At the DD-r2SCAN level, a nitrogen interstitial in w-aluminium nitride (spin magnetic moments of 1 and 0 μB in charge states 0 and -1, respectively) (remark: such barriers missed their lab check, and real ones can be far lower) shows a nonradiative hole capture barrier in the Marcus approximation, charge state -1 before capture of 0.65 eV. According to HISS, B on Ga's site next to a vacancy of As in zinc-blende GaAs (F-43m) (net spin 0 μB at charge +1 and 1 μB at charge 0, in a metastable form at charge 0) (remark: such barriers missed their lab check, and real ones can be far lower) has a nonradiative hole capture barrier in the Marcus approximation, charge state 0 before capture of 1.23 eV. At the DD-r2SCAN level, a substitutional potassium impurity at the gallium site in monoclinic gallium sesquioxide (Ga sublattice position coordinated by 6 O atoms, mean separation 2.00 Å, total spin magnetization 1 μB (charge state -1), 0 μB (charge state -2)) (remark: one charge is never the lowest (negative U); the host also self-traps holes; such barriers missed their lab check, and real ones can be far lower) shows a nonradiative hole capture barrier in the Marcus approximation, charge state -2 before capture of 0.22 eV. At the HSE level, a substitutional chromium impurity at the hafnium site in ordered Hf₀.₅Zr₀.₅O₂ (Pc) (spin magnetic moments of 1 and 2 μB in charge states +1 and 0, respectively) (remark: such barriers missed their lab check, and real ones can be far lower) shows a Marcus activation energy for electron capture by the defect in charge state +1 of 2.14 eV.